Simulation summary

Formula; Symmetry; Functional; Remark; Result
OsTa2Si; #86; a learned potential, on a structure that the potential relaxed and DFT didn't; -; "volume by a learned potential, on a structure that it relaxed and DFT didn't 15.84 Å³ per atom; formation energy by a learned potential, on a structure that it relaxed and DFT didn't -0.433 eV per atom; energy above rivals by a learned potential, on a structure that it relaxed and DFT didn't 108 meV per atom"
Ru3P4; #31; r²SCAN+rVV10; -; "density 6.99 g/cm³; energy above competing phases 144 meV/atom; cohesive energy 5.42 eV/atom; states at Fermi level 0.50 per eV per atom"
PdMnGe; #62; LDA; -; twist of the spin spiral, by the generalised Bloch theorem 155 ° per nm
CuAu2GeP2; P-1; r²SCAN+rVV10; -; formation energy -0.1 eV/atom
MoVS4F; #2; r²SCAN+rVV10; the magnetic order is undecided; magnetic moment 0.2 μB/atom
Al2Cu3Nd4Ca4O16; #63; r²SCAN linear response; above the gap, and may be far too high; magnon bandwidth by linear response 638 meV
Ca2SiO4; Pna21; r²SCAN; -; magnetic moment 0.0 μB/atom
AlTiS3; Cm; r²SCAN+rVV10; -; volume 18 Å³/atom
Ir2NiO5; #36; r²SCAN+U; -; "largest atomic moment 1.64 μB; magnetisation 0.00 T; size of the spin polarisation at Fermi level 0.00 %; lead of parallel spins over the best other order -59 meV per magnetic atom"
Rh6TaSb; #225; r²SCAN; -; magnetic moment 0.0 μB/atom
BiPt2NaFr3Sb3; #6; r²SCAN+rVV10; -; volume 38 Å³/atom
MnAlF7; Imma; r²SCAN; -; "mean voltage with Li down to 1.5 V 3.19 V; capacity for Li down to 1.5 V 499 mAh/g; change of volume with Li down to 1.5 V 14 %"
FeCrO3; R-3; r²SCAN linear response; -; Curie-Weiss temperature by linear response -901 K
Mg18Pb11O40; #12; r²SCAN; -; "density 6.59 g/cm³; energy above competing phases 29 meV/atom; cohesive energy 4.55 eV/atom"
ScTeI7; #2; r²SCAN+rVV10; -; calculated band gap 1.6 eV
Sc2NiLi2S5; #166; r²SCAN; -; "density 3.11 g/cm³; energy above competing phases 182 meV/atom; cohesive energy 4.60 eV/atom; states at Fermi level 0.29 per eV per atom"